Simulation summary

cubic BN (F-43m) containing 5.3×10²¹ cm⁻³ substitutional Se on N sites (6.25% site fraction) (periodic array of neutral dopants, at the undoped r2SCAN lattice, no spin-orbit coupling) was studied in LAK on r2SCAN geometries (remark: the same calculation in HSE06 missed its lab check), where its electron optical mass (pristine host, rigid-band model, same carrier concentration) equals 0.487 mₑ and its unscreened plasma frequency ħω_p (rigid-band model of the undoped host, same electron density) equals 3.88 eV.